Compound & Space group & System & Functional & Remark & Result \\
\hline
Si(110) covered with hydrogen except at the reacting site & - & band of the bend of SiH bonded to three Si (2 modes per cell) beside the reacting site before the step SnH4(g) → SnH3* + H* (at two bonded surface atoms (bare Si and bare Si)), lateral cell size 1.3 nm² & PBEsol & not checked against measurements & I$_{IR}$ per cell (E ⊥ surface) 0.8 km/mol \\
CH3N(CH2)CH2CH2N adsorbed on Co/Si-terminated CoSi2(110) & - & - & rev-vdW-DF2 & this method missed its lab check & energy of formation from CH$_4$(g), NH$_3$(g) and H$_2$(g) 2.71 eV \\
SiO$_2$ film on the Si(111) substrate & - & O atom (bonded to 2 Si at 1.61 to 1.62 Å with an angle of 124°; 3.4 Å from the defect's centre; 5.8 Å into the amorphous SiO2 from the interface) at an O vacancy (charge 0; 2.5 Å into the amorphous SiO2 from the interface) in a stack & PBEsol ΔSCF on HSE06 geometries & atoms' shifts narrowly missed their lab check; one small model of the interface & O 1s BE shift vs. the same atom without the defect 0.05 eV; initial-state O 1s binding energy shift relative to the same atom in the defect-free structure 0.07 eV; final-state (screening) contribution to the O 1s binding energy shift relative to the same atom in the defect-free structure -0.02 eV \\
wurtzite CdSe & - & $\mathrm{Re_{Cd}}$ & DD-RSH-CAM & - & Re–Se nearest-neighbour bond length for charge +3 2.35 Å; displacement of Re from the lattice site in charge state +3 0.02 Å; Re–Se nearest-neighbour bond length for charge +2 2.37 Å; displacement of Re from the lattice site in charge state +2 0.01 Å; Re–Se nearest-neighbour bond length for charge +1 2.49 Å; displacement of Re from the lattice site in charge state +1 0.03 Å \\
reaction Al(CH$_3$CH(CH$_2$)CH$_3$)2(EtCp)* → Al(CH$_3$CH(CH$_2$)CH$_3$)(EtCp)* + CH$_3$CH(CH$_2$)CH$_3$* on Al/Ru-terminated RuAl(110) & - & - & RPBE//rev-vdW-DF2 & - & E$_a$,app (from the gas-phase reactant) -0.31 eV \\
Si vacancy with added H near the interface of nitrided SiO2 on 4H-SiC(11-20) & - & 2.2 Å from interface 1, 4H-SiC side & r²SCAN & one site in one model; the defect moves or rebonds away from this site; the passivant doesn't stay bonded at the defect; includes a wider rearrangement of the stack; its depth differs with its charge; not checked against measurements & energy released on binding a free H atom, with the defect in charge state +2 both before and after 2.46 eV \\
zinc-blende Si$_{0.5}$Ge$_{0.5}$ & F$\bar{4}$3m, #216 & ($\mathrm{V_{Si}}$–$\mathrm{Ga_{Si}}$) defect complex, an ordered alloy, charge 0, spin 1/2, about C1 symmetry, nucleus: Ge with 3 Si at 2.42 to 2.51 Å, 3.71 Å from the atom with the most spin & r²SCAN on HSE06 geometries & - & Voronoi spin population of the atom 0.030 electrons \\
zinc-blende BN & - & $\mathrm{Cr_{i}}$, in the lowest-energy configuration along its migration path & r²SCAN & not checked against measurements & relaxation volume in charge state +2 with the Fermi level at the valence band maximum 17.3 Å^3; V$_{rel}$ (q = +2, E$_F$ = CBM) 18.3 Å^3 \\
Mo(HI)NI/β-Mo$_2$N(001) (mixed Mo/N termination) & - & - & r²SCAN+rVV10//rev-vdW-DF2 & the same calculation in rev-vdW-DF2 missed its lab check; some starts fell apart, so it may be short-lived & ΔE$_{form}$ (ref. Mo(s), HI(g), NH$_3$(g), H$_2$(g)) -1.71 eV \\
As1 Ga1 & - & $\mathrm{Mo_{i}}$, μ$_{tot}$(q = +1) = 1 μB, μ$_{tot}$(q = 0) = 0 μB & HISS & such values missed their lab check & luminescence band width at 0 K for capture of an electron by the defect with charge +1 0.12 eV; full width at half maximum of the emission band at 0 K for hole capture at charge 0 0.13 eV \\
2H-WSe$_2$ (space group P63/mmc) with Re replacing 3.12% of the W atoms (5.0×10²⁰ cm⁻³) & - & bulk layered crystal, periodic neutral dopants, undoped r2SCAN+rVV10 lattice, site symmetry mm2, no SOC & r²SCAN on r²SCAN+rVV10 geometries & not checked against measurements; another form is close in energy, and other methods may prefer it & calculated mean position of the majority-spin Re d level in the band gap with respect to the valence band top 0.85 eV; calculated lower band edge of the majority-channel Re d gap level with respect to the VBM 0.78 eV; calculated upper edge of the majority-spin Re d in-gap level relative to the VBM 0.92 eV; occupancy of the majority-spin in-gap Re d level 99 %; share on Re of the majority-spin Re d level in the gap 31 % \\
short-circuited V/KNbO$_3$/V heterostructure (tetragonal P4mm film, all layers (001)-oriented) & - & 16 cation planes thick, ending in NbO2 below and KO above, bcc V strained to fit the film, abrupt single-domain model, polarized away from the top interface & PBEsol on r²SCAN+rVV10 geometries & not checked against measurements; the electrode is strained by up to 5.8%; sensitive to the k-mesh; carriers spilled into the film in r2SCAN+rVV10, so barriers and fields reflect a pinned band edge, not the interface & out-of-plane E-field in the film (negative if depolarizing) 0.5 MV/cm \\
NbC & Fm-3m & in tension along [110], other stresses relaxed & r²SCAN & past the first instability in r2SCAN & interatomic distance of the most elongated Nb-C neighbor pair at 40% strain in tension 2.649 Å; interatomic distance of the most elongated Nb-C neighbor pair at 42.5% strain in tension 2.681 Å; interatomic distance of the most elongated Nb-C neighbor pair at 45% strain in tension 2.711 Å \\
amorphous InGaZnO$_4$ & - & O atom (neighbours Ga at 1.85 Å (which has 4 O), In at 2.06 Å (5 O), In at 2.13 Å (6 O)), quenched, defect-free, sample ID 5, 1 eV broadening applied, energy calibrant: measured ZnO peak & LAK with a full core hole on r²SCAN geometries & not checked against measurements; a learned potential made the glass & σ$_{peak}$ (O K-edge absorption, 1st of 2 peaks) 1.01 Mb; O K-edge XANES peak height (absolute cross section, 2nd of 2 peaks) 0.76 Mb \\
CoSi & P213 & B20 structure, in shear on (001) along [110], other stresses relaxed & r²SCAN & - & relative change in shear-plane spacing at 21% shear strain 2.9 %; relative change in shear-plane spacing at 24.5% shear strain 4.0 % \\
bixbyite Sc$_2$O$_3$ & - & $\mathrm{F_{i}}$ & DD-RSH-CAM & the guest may have taken a host atom's site; this charge state isn't settled & F–Sc nearest-neighbour bond length for charge +3 2.12 Å \\
amorphous Ga-Zn mixed oxide with a molar Ga-to-Zn ratio of 1:2 & - & Ga atom (bonded to 4 O at 1.79 to 1.99 Å), no defects, quench #6 & HSE06 on r²SCAN geometries & such values missed their lab check; a learned potential made the glass & ⁷¹Ga quadrupole coupling constant (C_Q) 29.7 MHz \\
C1 Ta2 & P$\bar{3}$m1, #164 & Ti impurity, element-rich limits at μ$_i$ = μ$_i$(pure element) or where a vacancy formation energy reaches zero, other compounds neglected & PBEsol on r²SCAN geometries & the same calculation in r2SCAN missed its lab check & equilibrium E$_a$ for Ta-vacancy-assisted diffusion from the ground-state site, Ta-rich 8.90 eV; equilibrium E$_a$ for Ta-vacancy-assisted diffusion from the ground-state site, C-rich 7.90 eV \\
anatase TiO$_2$ & - & migration of the Ag interstitial, path: the lowest for long-range travel, charge +1 & PBEsol & not checked against measurements & ΔP$_{min}$, lowest principal value of the transition-state elastic dipole tensor less the orientational average of the ground-state one (P > 0 for expansion) -4.7 eV; intermediate principal value of the saddle-point elastic dipole tensor relative to the orientation-averaged ground state (positive = expansive) 6.7 eV; max. principal value of the migration dipole tensor, transition state minus orientational average of the ground state (> 0 for expansion) 13.2 eV \\
amorphous Si$_3$N$_4$ bearing 4.3 NH$_2$ groups and 4.3 NH groups per square nanometer & - & C atom (in C11H20O2; bonded to O and 2 C, and to N of the surface) of reacted 2,2,6,6-tetramethyl-3,5-heptanedione (enol) (inserted into a surface Si-N bond), surface concentration Γ = 0.43 nm⁻² & HSE06 ΔSCF on r²SCAN+rVV10 geometries & not checked against measurements; one small patch, and a learned potential made the glass; the surface is metastable, as it has a lower form; other products may be lower & core-level C 1s binding-energy shift (relative to C bonded to O and 2 C in gaseous Hthd, 1.25, 1.43 and 1.53 Å from its heavy neighbours) -1.22 eV \\
bare Mo(110) & - & C atom (in C8H21N2Si; bonded to 3 H and C; one of 6 alike) of reacted SiH2(NHtBu)2 (split into C8H21N2Si (on Mo) and H (on Mo)), coverage 0.65 per nm² & RPBE ΔSCF on r²SCAN+rVV10 geometries & its lab check passed, but had no case like this; other products may be lower & C 1s core-level binding energy relative to E$_F$ (calibrated against one experimental peak) 284.66 eV \\
the reaction IrCp(CO)2* + O* → IrCp(CO)* + CO2* on Ir(211) precovered with 7.7 O per nm² & - & 1.82 nm² cell & rev-vdW-DF2 & the barrier may be too low, as DFT didn't follow the whole path; DFT didn't follow the whole path & breaking Ir-C bond distance at the TS 2.13 Å; TS C···O distance (bond formation) 1.58 Å; magnitude of the TS imaginary frequency with the slab atoms held fixed 217 cm-1; Bader charge on the adsorbate in the transition state (net) -0.44 e; E$_{ZPE}$(TS) − E$_{ZPE}$(IS) -0.04 eV \\
α-Al$_2$O$_3$(0001) hydroxylated to 15.3 bridging OH/nm² & - & reaction O-H* + Pt(MeCp)Me3 → O-Pt(MeCp)Me2* + CH4 (first ligand exchange), periodic cell with a 1.37 nm² cross section & r²SCAN+rVV10 & this method missed its lab check on barriers & energy barrier relative to the adsorbed reactants 2.18 eV; E(TS) − E(separated reactants) 1.40 eV; reverse barrier from the adsorbed products 1.94 eV; overall activation energy (maximum energy increase from any state to any later state, including desorption) 2.18 eV \\
hydroxylated monoclinic ZrO$_2$($\bar{1}$11), with 4.5 bridging OH per nm² & - & reaction O-AlEt2* + H2O → O-AlEt(OH)* + C2H6 (co-reactant's ligand exchange; following O-H* + AlEt3 → O-AlEt2* + C2H6; the grafted Al is bonded to two O of the surface), periodic cell with a 1.33 nm² cross section & RPBE//r²SCAN+rVV10 & r2SCAN+rVV10 missed its lab check on barriers; a higher saddle may lie on the way; a lower path may exist; the barrier may be largely the molecule's release from another site & energy barrier relative to the adsorbed reactants 1.43 eV; E(TS) − E(separated reactants) 0.80 eV \\